Calculated properties

At the DFT-r2SCAN level, an O atom (bonded to 2 Ga and 1 Zn; 3.72 Å from the defect) at an O vacancy holding two H (charge +2; as one H on metal and a hydroxyl; the missing O was bonded to 2 In, 1 Ga and 1 Zn; nearest metals Ga at 1.9 Å, Zn at 2.1 Å, In at 2.3 Å, In at 2.5 Å and Zn at 3.3 Å) in a-InGaZnO4 (cooling rate 3 K/ps) (remark: not checked against measurements; a learned potential made the glass; without the cell's charged background, about 0.2 eV higher per unit of positive charge; with the core hole its sign may differ) shows an initial-state contribution to the O 1s binding energy shift from the average over O atoms in the defect-free film of 0.11 eV and a defect-induced initial-state shift in the O 1s binding energy of the same atom of 0.08 eV.